Formula; Symmetry; System; Theory; Remark; Result; expt.
Ta₂O₅; Pmmn, orthorhombic; -; HSEsol; -; "calculated maximum gap around the Fermi energy 3.680 eV; calculated electronic gap between occupied and empty levels 3.680 eV"; Ta2O5 (phase not stated): band gap 4.0 eV (approximate)
Sc₄HfTiO₁₀; Cm, monoclinic; neutral oxygen vacancy (V_O) (site 5 of 10), cell size N_atoms = 48; HSE06; -; "calculated maximum gap around the Fermi energy 3.822 eV; calculated electronic gap between occupied and empty levels 1.064 eV"; -
plumboselite (Pb₃SeO₅); -; substitutional antimony on the selenium site (Sb_Se), 1/4 substitution; HSE06; -; "calculated maximum gap around the Fermi energy 2.413 eV; calculated electronic gap between occupied and empty levels 0.907 eV; total spin moment ms of the cell 1 Bohr magnetons; maximum local spin moment 0.214 Bohr magnetons"; -
Ba₂MnWO₆; I4/mmm, tetragonal; substitutional sulfur on the oxygen site (S_O), 1/18 substitution; HSE06; not the ground state; "calculated maximum gap around the Fermi energy 1.846 eV; calculated electronic gap between occupied and empty levels 1.846 eV; total spin moment ms of the cell 15 Bohr magnetons; maximum local spin moment 4.301 Bohr magnetons"; -